{"formula": "ZrSi2C3", "sg": "Imm2", "xc": "r2SCAN", "mean atomic volume [Å^3/atom]": 12.1}